formula; space group; experimental value; functional; result
Cs2ZnTiS4; Fddd; -; r²SCAN; net moment 0.00 μB/atom
ThSiTe; I4/mmm; ThSiTe (tetragonal): density = 8.07 g/cm³ (powder, calculated from X-ray cell); r2SCAN+rVV10; "density 8.08 g/cm³; energy above competing phases 30 meV/atom; cohesive energy 5.58 eV/atom; states at Fermi level 0.20 per eV per atom"
Ca2As2O7; C2; -; r2SCAN+rVV10; volume 14.2 Å³/atom
(C2F4)5(C2IF3); P1; -; rev-vdW-DF2; net moment 0.00 μB/atom